Simulation summary

Within MACE-MPA-0 (machine-learned potential), a neutral missing Zr atom (v_Zr) in orthorhombic ZrTiGe₂O₈ (Immm, No. 71) (48 atoms per supercell, pure elements as reference) is found to have an energy of formation of 14.28 eV.
A neutral missing Al atom (v_Al) in trigonal ordered Ga₀.₅Al₀.₅N (P3m1, No. 156) (36 atoms per supercell, pure elements as reference) was studied in PET-OMat-S (machine-learned potential), where its energy of formation equals 9.19 eV.
A neutral Al self-interstitial (Alᵢ) in trigonal Ga₅AlAs₆ (P3m1, No. 156) (36 atoms per supercell, pure elements as reference) was studied in MACE-MPA-0 (machine-learned potential), where its energy of formation equals 1.96 eV.
A neutral Ta vacancy in TaWSSe3 (P3m1) (24-atom cell, from the pure elements) was studied in PBE+D3(BJ), where its energy of formation equals 4.53 eV.
A neutral Be-on-Ga antisite (Be_Ga) in hexagonal Be₃Ga (P6̄m2, No. 187) (supercell of 48 atoms, under beryllium-rich conditions) was studied in PET-OMat-S (machine-learned potential), where its energy of formation equals 0.58 eV.
Within DFT-PBEsol, a neutral Li-on-Cu antisite (Li_Cu) in tetragonal LiCuIn₂Te₄ (I4̄, No. 82) (referenced to the elemental phases, 32 atoms per supercell, biaxial ε∥ = +2% in (001)) is found to have an energy of formation of -1.49 eV.
Within PET-MAD-S 1.6+D3(BJ) (machine-learned potential), a neutral missing Y atom (v_Y) in rhombohedral YSc₂GaN₄ (R3m, No. 160) (32 atoms per supercell, pure elements as reference) is found to have an energy of formation of 8.00 eV.
Within PET-OMat-S (machine-learned potential), a neutral N interstitial in GeSi2N4 (P21/m) (28-atom cell, from the pure elements) is found to have an energy of formation of 4.96 eV.
The neutral Cu interstitial (Cuᵢ) in rhombohedral In₇PAs₆ (R3, No. 146) (28 atoms per supercell, pure elements as reference) was studied in DFT-PBEsol (remark: doubtful: the cell, or its vacuum, may be too small for this result), where its energy of formation equals 1.51 eV.
Within DFT-PBEsol, a neutral Pd vacancy in Pt3PdSi4 (Pm) (32-atom cell, from the pure elements) (remark: doubtful: it includes the strain energy of another functional's geometry) is found to have an energy of formation of 2.11 eV.
A neutral N self-interstitial (Nᵢ) in tetragonal ordered Hf₀.₅Zr₀.₅N (P4/mmm, No. 123) (32 atoms per supercell, pure elements as reference) was studied in DFT-PBE, where its energy of formation equals 2.91 eV.
Within DFT-PBE, a neutral Co vacancy in B2 CoFe (Pm-3m) (32-atom cell, Fe-rich) is found to have an energy of formation of 1.39 eV.
Within optB88-vdW, a neutral Sc interstitial in ScSb3Se4Te2 (Cm) (30-atom cell, from the pure elements) (remark: doubtful: it includes the strain energy of another functional's geometry) is found to have an energy of formation of -0.44 eV.
Within r2SCAN+rVV10, the neutral H interstitial (Hᵢ) in hexagonal Sr₆AlGaN₆ (P6̄, No. 174) (28 atoms per supercell, pure elements as reference) is found to have an energy of formation of 0.02 eV.
A neutral Al-on-P antisite (Al_P) in trigonal In₃AlPAs₃ (P3m1, No. 156) (32 atoms per supercell, pure elements as reference) was studied in PBE+D3 (remark: doubtful: it includes the strain energy of another functional's geometry), where its energy of formation equals 2.77 eV.
A neutral S vacancy (site 3 of 4) in HfZrS4 (P-3m1) (36-atom cell, from the pure elements) was studied in PBE+D3(BJ), where its energy of formation equals 3.58 eV.
A neutral Na vacancy in NaAg2 (Fd-3m) (24-atom cell, Ag-rich) was studied in DFT-r2SCAN, where its energy of formation equals 0.92 eV.
A neutral missing Sb atom (v_Sb) (next to 6 In) in orthorhombic InSb (Cmcm, No. 63) (supercell of 24 atoms, under antimony-rich conditions) was studied in DFT-r2SCAN (remark: doubtful: it includes the strain energy of another functional's geometry), where its energy of formation equals 0.98 eV.
A neutral missing C atom (v_C) (next to 4 Si) in hexagonal PbSi₂C₃ (P6₃mc, No. 186) (36 atoms per supercell, pure elements as reference) was studied in DFT-PBEsol, where its energy of formation equals 3.34 eV.
A neutral missing Mg atom (v_Mg) in C15 MgZn₂ (supercell of 24 atoms, under magnesium-rich conditions) was studied in PW91 (remark: doubtful: it includes the strain energy of another functional's geometry), where its energy of formation equals 0.86 eV.
A neutral Y-on-Ga antisite in YGa3 (P63/mmc) (24-atom cell, Ga-rich) was studied in DFT-PBEsol, where its energy of formation equals 3.56 eV.
A neutral Cu-on-Ru antisite in RuCuAl4 (R-3m) (24-atom cell, from the pure elements) was studied in DFT-PBE, where its energy of formation equals 0.44 eV.
A neutral Cs vacancy in CsOs2O6 (I41/amd) (36-atom cell, from the pure elements) was studied in SCAN (remark: doubtful: it includes the strain energy of another functional's geometry), where its energy of formation equals 4.27 eV.
A neutral missing Ga atom (v_Ga) (site 3 of 3) in monoclinic InGa₃AlAs₅ (Cm, No. 8) (30 atoms per supercell, pure elements as reference) was studied in PET-OMat-S (machine-learned potential), where its energy of formation equals 3.17 eV.
A neutral missing Na atom (v_Na) in O3-NaScO₂ (28 atoms per supercell, pure elements as reference) was studied in SevenNet-0 (machine-learned potential), where its energy of formation equals 3.10 eV.
A neutral In self-interstitial (Inᵢ) in trigonal InGa₃Te₂Se₂ (P3m1, No. 156) (32 atoms per supercell, pure elements as reference) was studied in PBE+D3(BJ) (remark: doubtful), where its energy of formation equals 1.47 eV.
A neutral missing Mg atom (v_Mg) (site 2 of 2) in rhombohedral Mg₂GeHfO₆ (R3, No. 146) (40 atoms per supercell, pure elements as reference) was studied in DFT (LDA) (remark: doubtful: it includes the strain energy of another functional's geometry), where its energy of formation equals 9.46 eV.
A neutral Sb-on-Ga antisite (Sb_Ga) in GaSb (supercell of 32 atoms, under gallium-rich conditions) was studied in PW91 (remark: doubtful: it includes the strain energy of another functional's geometry), where its energy of formation equals 2.16 eV.
Within optB86b-vdW, a neutral Si-on-C antisite (Si_C) (next to 3 Mo and 1 Si) in trigonal MoSi₂C₃ (P3m1, No. 156) (24 atoms per supercell, pure elements as reference) (remark: doubtful: it includes the strain energy of another functional's geometry) is found to have an energy of formation of 1.54 eV.
A neutral Si-on-Ge antisite (Si_Ge) (site 2 of 2) in trigonal GeSi₂C₂Sn (P3m1, No. 156) (36 atoms per supercell, pure elements as reference) was studied in PET-OMAD-S (machine-learned potential), where its energy of formation equals -0.18 eV.
A neutral Ta-on-Hf antisite (Ta_Hf) in orthorhombic HfTaSi (Pnma, No. 62) (24 atoms per supercell, pure elements as reference) was studied in DFT-PBE (remark: doubtful: it includes the strain energy of another functional's geometry), where its energy of formation equals 0.27 eV.
Within DFT-PBE, a neutral missing Rh atom (v_Rh) (site 2 of 2) in rhombohedral Rh₅PtB₆ (R32, No. 155) (24 atoms per supercell, pure elements as reference) (remark: doubtful: it includes the strain energy of another functional's geometry) is found to have an energy of formation of 2.46 eV.